Calculated properties

SevenNet-l3i5 (machine-learned potential) run on tetragonal NbZn2Al [P4/mmm, #123] (remark: without LO-TO splitting) finished: highest phonon wavenumber at q = 0 (without LO–TO splitting) = 293 cm-1
r²SCAN0 run on trigonal La5YO9 [P31m, #157] finished: theoretical Eg = 6.35 eV
r2SCAN run on monoclinic Ga3GeCN3 [Pm, #6], external pressure of 3 GPa finished: theoretical Eg = 2.56 eV
HSE06 run on orthorhombic ordered Cs0.25Rb0.75Sr0.5Ca0.5As [Fmm2, #42] finished: theoretical Eg = 1.70 eV